Calculated properties

At the PBE+D3(BJ) level, WTaS4 (P-3m1, #164) (under biaxial strain of -2.4% in the (0001) plane) shows a (0001) out-of-plane strain of 0.596 %.

According to SevenNet-0 (machine-learned potential), Ca2TiNbO6 (P4/mmm) has a lowest Γ-point phonon frequency excluding acoustic modes (imaginary reported as negative) of -96.70 cm⁻¹.